compound & space group & case & functional & remark & result \\
\hline
monolayer AlInSe3 in the α-In2Se3 structure with atomic sequence Se–Al–Se–In–Se from bottom to top & - & the polar form is the one with its fourfold metal below, in a form with sixfold metals and the middle anion centred (AbCaB), on its own relaxed lattice & r2SCAN+rVV10 & not checked against measurements & energy relative to the polar form 248.80 meV per 5-atom cell \\
hexagonal BN & - & (Mg_B–O_N) defect complex, at the measured lattice, charge +1, spin 1/2, about Cs symmetry, nucleus: B with 3 N at 1.44 to 1.45 Å, 3.76 Å from the atom with the most spin, mean of 2 alike & HSE06 & in a test radical the isotropic part was over 25% off the all-electron value & principal ¹¹B hyperfine value (smallest in size) 2.59 MHz; principal ¹¹B hyperfine value (middle in size) 2.86 MHz; principal ¹¹B hyperfine value (largest in size) 5.17 MHz; core-polarization part of the isotropic ¹¹B hyperfine coupling -0.26 MHz \\
adsorbed O3 on clean Cu2O(111) & - & coverage 0.81 per nm², intact & r2SCAN+rVV10 & the gap nearly closes, so it's sensitive to the cell and method; distant slab atoms move, so it may depend on the cell's size; the surface is metastable, as it has a lower form & net Bader charge on the adsorbate -0.85 e; vacuum level shift on adsorption 0.41 eV; magnitude of the adsorbate's Hirshfeld spin moment 0.63 μB \\
hydroxylated monoclinic-phase ZrO2(-111) at 4.5 bridging OH per nm² & - & reaction O-H* + (O)2Zr(NEtMe)2* → (O)3Zr(NEtMe)* + HNEtMe (later ligand exchange; following O-H* + Zr(NEtMe)4 → O-Zr(NEtMe)3* + HNEtMe and then O-H* + O-Zr(NEtMe)3* → (O)2Zr(NEtMe)2* + HNEtMe; the grafted Zr is bonded to four O of the surface), 1.33 nm² cell & rev-vdW-DF2//r2SCAN+rVV10 & r2SCAN+rVV10 missed its lab check on barriers; may be largely strain; the path ends above the lowest product, and the step's own rise may be far lower & overall barrier (largest rise from any state to a later one, desorption included) 1.59 eV \\
In-Ga-Zn oxide (amorphous, 1:3:6 metal atomic ratio) & - & Zn atom (neighbours O at 1.94, 1.98 and 1.98 Å; H at 1.62 Å; nearest metal Zn at 2.78 Å; 1.62 Å from the defect) at an O vacancy holding one H (charge -1; as H on metal; the missing O was bonded to 1 Ga and 3 Zn; nearest metals Zn at 1.7 Å, Ga at 1.8 Å, Zn at 2.1 Å, Zn at 2.1 Å and Ga at 3.4 Å) & r2SCAN ΔSCF & not checked against measurements; a learned potential made the glass; it may ionize in a larger cell; metals trap two of the electrons, and in HSE06 such forms are almost never as stable as charge +1; without the cell's charged background, about 0.2 eV higher per unit of positive charge & core-level Zn 2p binding-energy shift (relative to its element's mean in the defect-free film) -0.22 eV \\
Hf diffusion along the Si-terminated 3C-SiC(111)/Cu(111) coincidence interface & - & matched at 13:9 surface cells, rotated by 13.9°, SiC strained by -1.4% and -1.4% & PBEsol & the same calculation in r2SCAN missed its lab check; an idealized interface & migration barrier of the pair of substitutional Hf and a vacancy on Cu sites (along [-101]) 1.34 eV; migration barrier of the pair of substitutional Hf and a vacancy on Cu sites (along [1-21]) 1.34 eV \\
α-quartz SiO2 & P3221 & Mg on Si's site next to interstitial Li, net spin 1 μB at charge 0 and 0 μB at charge -1 & r2SCAN & the carrier changes its orbital on the way; such barriers missed their lab check, and real ones can be far lower & Marcus capture barrier (hole capture at charge -1) 0.13 eV \\
H/Ge(111) at a coverage of one H on every top-layer Ge atom & - & etch step (*Ge)GeHF2 + HF(g) → *GeH + GeHF3(g) (HF breaking the last Ge-Ge back bond), 1.25 nm² cell & r2SCAN+rVV10 & - & zero-point correction to the activation barrier (from the adsorbed state) -0.15 eV; zero-point correction to the transition-state energy (relative to the separated reactants) -0.08 eV; zero-point correction to the adsorption energy before reaction 0.07 eV; zero-point correction to the reaction energy (from the separated reactants to the separated products) 0.00 eV \\
the reaction HI* → H* + I* on Ir(111) precovered with 2.9 PF3 per nm² & - & 1.03 nm² cell & harmonic transition-state theory on optB88-vdW//rev-vdW-DF2 & the same calculation in rev-vdW-DF2 missed its lab check on clean surfaces' barriers; any barrier to entering the layer is left out; the saddle is mainly another motion than the bond's breaking & log10 of the reaction probability per collision from the gas (300 °C, if the layer doesn't block it) 0.0 \\
In-Ga-Zn oxide (amorphous, 1:4:1 metal atomic ratio) & - & O atom (neighbours Ga at 1.88 Å (which has 4 O), Ga at 1.95 Å (5 O), Ga at 1.95 Å (4 O); 3.85 Å from the defect) at an O vacancy (charge 0; the missing O was bonded to 2 Ga and 1 Zn; nearest metals Ga at 1.5 Å, Ga at 1.6 Å, Zn at 2.7 Å, Ga at 3.0 Å and Ga at 3.5 Å) & LAK with a full core hole on r2SCAN geometries & such values missed their lab check; a learned potential made the glass & shift of the onset of the O K-edge absorption (relative to the same atom without the defect) 0.60 eV; shift of the centroid of the O K-edge absorption (relative to the same atom without the defect) -0.10 eV \\
In-Ga-Zn oxide (amorphous, 3:2:1 metal atomic ratio) & - & O atom (bonded to 3 In and 1 Ga; 3.96 Å from the defect) at an O vacancy holding one H (charge -1; as H on metal; the missing O was bonded to 3 In; nearest metals In at 1.9 Å, In at 2.0 Å, In at 2.4 Å, In at 3.0 Å and Ga at 3.5 Å) & HSE06 on r2SCAN geometries & such values missed their lab check; a learned potential made the glass; metals trap two of the electrons, and in HSE06 such forms are almost never as stable as charge +1 & quadrupole coupling C_Q of ¹⁷O 2.87 MHz \\
Rh in place of one Nb atom 1.2 Å below the Si-terminated NbSi2(10-12) surface & - & - & r2SCAN+rVV10 on rescaled rev-vdW-DF2 geometries & the same calculation in rev-vdW-DF2 missed its lab check on pure metals & substitution energy (Rh taken from solid Rh, Nb returned to solid Nb) 0.04 eV; segregation energy (from the like site 4.1 Å deep, negative if this site is favored) -0.95 eV \\
In-Ga-Zn oxide (amorphous, 2:3:1 metal atomic ratio) & - & O atom (bonded to 1 In and 2 Ga; 3.18 Å from the defect) at an O vacancy (charge 0; the missing O was bonded to 3 In; nearest metals In at 1.4 Å, In at 2.1 Å, In at 2.2 Å, Ga at 3.1 Å and Zn at 3.3 Å) & r2SCAN & such values missed their lab check; a learned potential made the glass & quadrupole coupling C_Q of ¹⁷O 6.01 MHz; field-gradient asymmetry η 0.16 \\
AlN & - & (Ge_Al–H_i) defect complex, charge 0, Cs symmetry, local vibrational mode: the 3rd highest of 3 & r2SCAN & - & harmonic wavenumber 1372 cm-1; harmonic wavenumber (D in place of the defect's H) 1003 cm-1 \\
Cl-passivated 2×1 Si(100) surface with each dimer atom capped by a single Cl & - & one impact of a neutral 25 eV He atom, incident along the normal, aimed at a point 0.1 Å from the highest Si atom, on a line that passes 0.75 Å from Cl 1.9 Å above the top and 0.10 Å from Si at the top, slab at 0 K, depths below the host's highest atom, negative above it & r2SCAN molecular dynamics & one trajectory, not a mean & depth of the projectile (at 13.4 fs) -1.70 Å; depth of the projectile (at 15.9 fs) -1.38 Å; depth of the projectile (at 26.3 fs) 0.02 Å; depth of the projectile (at 29.4 fs) 0.13 Å; depth of the projectile (at 38.7 fs) -0.05 Å; depth of the projectile (at 49.1 fs) -0.96 Å \\
GaAs & - & Pd_Ga, charge -1, spin 1, about C3v symmetry, nucleus: Pd with 4 As at 2.44 to 2.46 Å, part of the defect and with the most spin & r2SCAN on HSE06 geometries & the ground state is unsure; sensitive to the k-mesh & net spin on the atom (in its Voronoi cell) 0.669 electrons \\